Computed values

crystal; theory; remark; 0 K thermochemical threshold energy [eV]
the gas-phase dissociative ionization e⁻ + MoOCl(OH) → MoO(OH)⁺ + Cl + 2 e⁻; PBE0-D3(BJ)//ωB97X-D3(BJ); not checked against measurements; 12.27